Calculated properties

[binary-encounter-Bethe (BEB) theory on G0W0 levels//ωB97X-D3(BJ)] gaseous Cu(N2), name: (dinitrogen)copper (remark: not checked against measurements): total electron ionization cross section at 50 eV = 7.01 Å², total electron ionization cross section at 70 eV = 7.53 Å², total electron ionization cross section at 100 eV = 7.62 Å², total electron ionization cross section at 200 eV = 6.78 Å², total electron ionization cross section at 500 eV = 4.62 Å², total electron ionization cross section at 1000 eV = 3.03 Å²
[G0W0@ωB97X-D3(BJ)//ωB97X-D3(BJ)] gaseous Rh(O2CH)3, name: tris(formato)rhodium (remark: not checked against measurements): binding energy of the occupied level numbered 13 from the HOMO, degenerate sets counted once = 20.8 eV, binding energy of the occupied level numbered 14 from the HOMO, degenerate sets counted once = 21.0 eV, binding energy of the occupied level numbered 15 from the HOMO, degenerate sets counted once = 31.0 eV, binding energy of the occupied level numbered 16 from the HOMO, degenerate sets counted once = 34.2 eV
[r2SCAN meta-GGA] excess Sr atom dissolved in porous OSG (SiCOH) at two methyl groups per three Si, charge state 0, ground-state site in each structural model, averaged over models (remark: the glass is a bond-switching model): net Bader charge of Sr = 1.67 e, total magnetic moment = 0.0 μ_B
[HSE06-D3(BJ)//r2SCAN+rVV10] otherwise H-covered 4H-SiC(0001), reaction Si2H6(g) → SiH3* + SiH3* (dissociative adsorption) at two neighbouring top atoms (bare Si and bare Si), 0.98 nm² cell (remark: not checked against measurements; its electronic state is in doubt): reaction energy from separated reactants to product = -3.32 eV